DFT results

Compound, System, Theory, Remark, Result
the reaction MoH2Cp2* + O* → MoH2(Cp)* + cyclo[CH(O)CHCHCHCH]* on Mo(321) precovered with 10.8 O per nm², 1.67 nm² cell, rev-vdW-DF2, "this method missed its lab check on clean surfaces' barriers; an adsorbate's ring lies on the surface, and has nearly left its metal; an adsorbed state may be short-lived; it may split as it lands; the barrier may be far too high, as the path may not begin at the reactant's lowest pose; the layer rearranges into a higher form than its reference, and a lower one may exist; the barrier may be too low, as DFT didn't follow the whole path; DFT didn't follow the whole path", reaction barrier referenced to the separately adsorbed reactants 2.86 eV
α-cristobalite SiO2(101) with 4.9 single silanols per nm², "band of the symmetric Mo-Cl stretch of Cl bonded to Mo (mixed with the skeletal bend at Mo bonded to two Cl and three O; torsion of OH bonded to Si; one mode per cell) at the reacting site after the step O-MoOCl3* + H2O → O-MoOCl2(OH)* + HCl (earlier: MoOCl4 binds at O-H and loses Cl as HCl), 1.6 nm² cell", DFT (PBEsol), "such values missed their lab check in r2SCAN+rVV10; the product may have lower forms; less sure, as it couples to atoms that were held", harm. freq. 357 cm-1
Cl elimination from adsorbed Si₂Cl₆ to adsorbed SiCl₂SiCl₃ on Si-terminated NiSi₂(111) already carrying 7.8 Cl/nm², surface cell area 1.15 nm², optB88-vdW//rev-vdW-DF2, "the same calculation in rev-vdW-DF2 missed its lab check on clean surfaces' barriers; the surface itself rearranges; the layer rearranges into a higher form than its reference, and a lower one may exist; the saddle is mainly another motion than the bond's breaking", "activation energy from the adsorbed reactant 3.04 eV; E_TS − E(gas-phase reactant) 2.50 eV; transition-state destabilization relative to the clean surface, both energies referenced to the gas (positive = less stable) 2.52 eV"
bare Cu(110) surface, "reaction AlMe3 → AlMe2* + Me* (dissociative adsorption), 1.08 nm² surface cell", r2SCAN+rVV10, this method missed its lab check on barriers, activation energy from the adsorbed state 0.11 eV; transition state energy with respect to the isolated reactants -1.77 eV; ΔE‡_rev 0.03 eV
extra Ir atom in amorphous SiOₓ with x = 1.75, average of the lowest-energy sites of the cells, DD-PBE0 on r2SCAN geometries, not checked against measurements; the glass is a bond-switching model, ε(0/+1) − E_v 3.85 eV; ε(-1/0) − E_v 4.25 eV
aqueous Si-Ge scission with F⁻ as the etching species (SiF₃-Ge(SiH₃)₃ cluster for SiGe), "explicit solvation by 3 further H2O, 1 mol dm⁻³ etchant, by an associative mechanism", r2SCAN-D4/SMD//B3LYP-D4, this method missed its lab check, "ΔG of the first intermediate (adduct) vs. separated reactants at 25 °C -26.8 kJ/mol; ΔG_TS2 relative to the free reactants (Si-O bond forming, T = 25 °C) -11.1 kJ/mol; Gibbs free energy change from the separated reactants to the second intermediate, an adduct, at 25 °C -24.5 kJ/mol; Gibbs energy ΔG of the Si–Ge bond-breaking transition state TS3 at 25 °C referenced to infinitely separated reactants -15.1 kJ/mol; ΔG(isolated reactants → IM3) at 25 °C (bond broken and new group on the center in IM3) -30.4 kJ/mol; Gibbs energy of the fourth intermediate relative to the separated reactants, with the bond broken and a new group on the center, 25 °C -28.2 kJ/mol"
polar orthorhombic (Pca21) HfO2 with Y on 3.12% of the cation sites and F on 1.56% of the anion sites, "stress-free, one quasi-random Hf31YO63F cell", HSE06 hybrid DFT, not checked against measurements, average high-frequency dielectric constant ε_∞ 4.37
wurtzite ZnO co-doped with Na (25% of cation sites) and In (25% of cation sites), "zero external stress, random alloy modelled by one Zn₂₄Na₁₂In₁₂O₄₈ SQS, no domain walls", r2SCAN meta-GGA, not checked against measurements, "piezoelectric tensor component e31 -0.37 C m⁻²; piezoelectric tensor component e15 -0.78 C m⁻²; thin-film piezoelectric stress constant e31,f (clamped) -3.21 C m⁻²"
CH₃* on hfac-precovered Ir(211) (1.6 hfac/nm²), "1.82 nm² cell, hfac: hexafluoroacetylacetonate", RPBE//rev-vdW-DF2, the same calculation in rev-vdW-DF2 missed its lab check on clean surfaces, binding energy to the surface (negative if bound) -2.16 eV
α-quartz GeO₂, "Clᵢ diffusion, path: the lowest for long-range travel along one line, charge -1", r2SCAN meta-GGA, a rival form or path lies close; not checked against measurements, migration barrier at a hydrostatic volumetric strain of -1.5% 0.153 eV; migration barrier at a hydrostatic volumetric strain of +1.5% 0.142 eV; activation energy for migration under -2% biaxial strain in the (001) plane 0.161 eV; activation energy for migration under +2% biaxial strain in the (001) plane 0.139 eV; E_m under [100] uniaxial stress at -1% strain (most favourable orientation) 0.135 eV; E_m under [100] uniaxial stress at +1% strain (most favourable orientation) 0.129 eV
amorphous In-Ga-Zn oxide (In:Ga:Zn = 1:3:6), "O atom (bonded to 1 In and 3 Zn; 3.61 Å from the defect) at an O vacancy holding one H (charge -1; as H on metal; the missing O was bonded to 1 Ga and 3 Zn; nearest metals Ga at 1.8 Å, Zn at 2.0 Å, Zn at 2.0 Å, Zn at 2.6 Å and In at 3.3 Å)", r2SCAN meta-GGA, "such values missed their lab check; a learned potential made the glass; it may ionize in a larger cell; metals trap two of the electrons, and in HSE06 such forms are almost never as stable as charge +1", ¹⁷O quadrupole coupling C_Q (eQV_zz/h) -2.65 MHz; electric field gradient asymmetry parameter 0.12
rupture of the Si–N bond of Si(NH₂)₂F-N(SiH₃)₂ (a molecular model of silicon nitride) by the OH⁻ anion together with the N(CH₃)₄⁺ cation in water, "microsolvated by 3 additional H2O, c(preassociated etchant) = 1 mol/L, associative path", LC-ωPBE-D3(BJ)/SMD//B3LYP-D4, this method missed its lab check, "relative Gibbs energy of the pre-reactive complex (25 °C, separated reactants as zero) 32.7 kJ/mol; free energy of TS1 (Si–O formation with H transfer) relative to the isolated reactants at 25 °C 46.9 kJ/mol; Gibbs free energy of the intermediate (adduct) relative to the separated reactants at 25 °C -11.6 kJ/mol; ΔG‡ of the second TS (Si–N scission with H transfer, 25 °C) measured from the separated reactants 47.2 kJ/mol; relative free energy of the product complex (PC) at 25 °C, with the sum of the isolated reactants set to zero -26.9 kJ/mol"
"fluorinated monoclinic HfO2(-111), with 18.3 F per nm²", "reaction Hf* + 4 F* + 2 NH3(g) → Hf vacancy + HfF4(NH3)2(g) at a top Hf atom (originally bonded to 6 F; already out on the surface, 6.3 Å from its lattice site), in a rebuilt form of the surface, 1.31 nm² cell", r2SCAN+rVV10, "not checked against measurements; the surface has many rebuilt forms, and lower ones may exist; the surface is metastable, as it has a lower form", overall energy of reaction per atom etched 0.55 eV
"aqueous Y(OH)F(H₂O)-OY(OH)₂(H₂O) + HF₂⁻ reaction (Y–O cleavage, Y₂O₃ cluster model)", "3 additional explicit waters, etchant concentration 1 mol/L, via initial coordination of the entering group to the metal", ωB97M-V/C-PCM//B3LYP-D4, "this method missed its lab check; includes the metal's uptake of water; the metal may hold too few waters; forms with a further bridge, which can be much lower, were left out", "ΔG of the first intermediate (bond unbroken, new non-aqua ligand on the metal) vs. separated reactants at 25 °C -194.7 kJ/mol; ΔG_TS2 relative to the free reactants (Y-F bond forming, T = 25 °C) -175.4 kJ/mol; Gibbs free energy of the second intermediate (bond intact, new non-water ligand on the metal) relative to the separated reactants at 25 °C -228.9 kJ/mol; Gibbs energy of the third transition state relative to the separated reactants (Y-O forms and Y-O breaks, 25 °C) -182.4 kJ/mol"
the aqueous cleavage of the Sn-O bond of SnF3-OSn(OH)3 (a cluster model of SnO2) by HF2⁻, "3 further explicit waters, etchant at 1 mol/L, a path on which the metal first binds the new group", LC-ωPBE-D3(BJ)/SMD//B3LYP-D4, "this method missed its lab check; the change with temperature is unreliable; the metal has fewer neighbors than in many solids, so may react far more easily than its film; the metal may hold too few waters; ωB97M-V's barriers on metals are below measured ones; forms with a further bridge, which can be much lower, were left out", lg(k/s⁻¹) per bond from Eyring theory at 80 °C and c(etchant) = 1 mol/L 0.0
amorphous phase of In-Ga-Zn-O with 1:1:2 cation stoichiometry, "Zn atom (neighbours O at 1.90, 1.95 and 2.08 Å; H at 1.61 Å; nearest metal In at 3.21 Å; 1.61 Å from the defect) at interstitial H (charge -1; as H on metal; nearest metals Zn at 1.6 Å, Ga at 1.8 Å, Zn at 2.9 Å, Ga at 3.0 Å and Ga at 3.3 Å)", r2SCAN meta-GGA, "not checked against measurements; a learned potential made the glass; usually not the lowest form at this charge; includes a lasting rearrangement of the glass; without the cell's charged background, about 0.2 eV higher per unit of positive charge; with the core hole its sign may differ", "initial-state ΔBE(Zn 1s) vs. the Zn mean in the defect-free film -0.23 eV; Zn 1s BE shift (initial state only, same atom, defective minus pristine) -0.62 eV"